At the PBE+U level, cubic Ni4CrGeO8 in F-43m, #216 shows a net magnetization of 0.43 μB/atom.
According to BLYP, Co2Pt2PdNi in C2/m (-0.5% biaxial strain in the (001) plane) has a net magnetization of 0.92 μB/atom.
At the r2SCAN meta-GGA level, rhombohedral copper iron vanadium oxide (CuFeV2O6) in R3, #146 shows a net magnetization of 0.68 μB/atom.
At the GGA-PBE level, Co2AgAl2 in I4/mmm (remark: doubtful) shows a net magnetization of 0.46 μB/atom.
At the vdW-DF level, CrNi3 in R-3m (remark: doubtful) shows a net magnetization of 0.19 μB/atom.
At the DFT-LDA level, rock-salt VO in Fm-3m, #225 ((110) biaxial strain, ε = -1.5%) shows a net magnetization of 0.00 μB/atom.
At the revPBE level, rhombohedral intermetallic CoFe in R-3m, #166 shows a net magnetization of 2.03 μB/atom. Experiment gives CoFe (CuZn type, Pm-3m) a saturation moment per atom of 2.35 μB (0 K, ordered state).
At the PBEsol+U level, rhombohedral zinc nickel oxide (ZnNi3O4) in R-3m, #166 ((0001) biaxial strain, ε = +2%) shows a net magnetization of 0.00 μB/atom.
At the r2SCAN meta-GGA level, tetragonal strontium cobalt arsenide (SrCo2As2) in I4/mmm, #139 (applied [001]–[110] shear of +2.25%) shows a net magnetization of 0.24 μB/atom.
At the rSCAN level, cubic calcium ruthenium oxide (CaRuO3) in Pm-3m, #221 (in the unit cell of CaSnO3) shows a net magnetization of 0.50 μB/atom.
According to r2SCAN meta-GGA, orthorhombic SrCo2Ge2O7 in Pmn21, #31 has a net magnetization of 0.00 μB/atom.
At the WC level, monoclinic hafnium titanium vanadium oxide (Hf2TiVO8) in P2/m, #10 (applied [001]–[010] shear of +4.5%) shows a net magnetization of 0.08 μB/atom.
According to GGA-PBE, trigonal intermetallic PtFe2 in P-3m1, #164 has a net magnetization of 1.93 μB/atom.
According to GGA-PBEsol, MnCoPd3Cu3 in P-4m2 has a net magnetization of 0.82 μB/atom.
At the GGA-PBE level, tetragonal neodymium iron silicide (NdFeSi) in P4/nmm, #129 ((001) biaxial strain, ε = -4.5%) (remark: doubtful) shows a net magnetization of 0.94 μB/atom. As measured, unstrained NdFeSi (PbFCl type, P4/nmm) has a saturation moment per atom of 0.467 μB.
According to SCAN, orthorhombic titanium niobium vanadium sulfide (Ti2NbVS8) in Pmmm, #47 has a net magnetization of 0.13 μB/atom.
According to SCAN, CaCl2-type VO2 has a net magnetization of 0.33 μB/atom.
According to r2SCAN meta-GGA, orthorhombic manganese cobalt silicide (MnCoSi) in Pnma, #62 has a net magnetization of 1.32 μB/atom.
At the GGA-PBE level, tetragonal lithium manganese arsenide (LiMnAs) in P4/nmm, #129 (+1% biaxial strain parallel to (001), zero out-of-plane strain) shows a net magnetization of 0.00 μB/atom.
According to optB88-vdW, a nanosheet of CoCrS2Cl2 has a net magnetization of 0.51 μB/atom.
According to GGA-PBEsol, BaSrFeBiO6 in F-43m (at 4 GPa) (remark: not the ground state) has a net magnetization of 0.29 μB/atom.
At the vdW-DF-cx level, VC in Fm-3m (on the lattice of TaC) shows a net magnetization of 0.00 μB/atom.
According to PBE+U, tetragonal barium gadolinium tungsten oxide (Ba2GdWO6) in I4/mmm, #139 has a net magnetization of 0.00 μB/atom.
At the r²SCAN+rVV10 level, trigonal H2CoO2 in P-3m1, #164 ((0001) biaxial strain, ε = +0.8%) shows a net magnetization of 0.60 μB/atom.
According to PBE+U, cubic intermetallic Eu5Ni6Pb4Sn14 in F-43m, #216 has a net magnetization of 1.23 μB/atom.
According to WC, Ni in Fm-3m (+1.5% biaxial strain in the (001) plane, other dimensions held) has a net magnetization of 0.66 μB/atom. Experiment gives unstrained Ni (Fm-3m) a saturation moment per atom of 0.6 μB (bulk).
According to GGA-PBEsol, Fe2Rh3In in P-3m1 (-1% biaxial strain in the (11-20) plane) has a net magnetization of 1.40 μB/atom.
According to GGA-PBE, tetragonal lanthanum iron aluminum oxide (La2FeAlO6) in P4/mmm, #123 has a net magnetization of 0.23 μB/atom.
At the DFT-LDA level, MnFeTe2 in P-3m1 (-1% uniaxial strain along [0001]) shows a net magnetization of 1.26 μB/atom.
According to GGA-PBE, hexagonal intermetallic Ru5Co in P-6m2, #187 has a net magnetization of 0.19 μB/atom.
According to PBE+U, tetragonal sodium cobalt manganese fluoride (NaCoMnF6) in P42nm, #102 has a net magnetization of 0.78 μB/atom.
At the PBE+U level, rhombohedral intermetallic Gd2Au6Tl3 in R-3c, #167 shows a net magnetization of 1.33 μB/atom.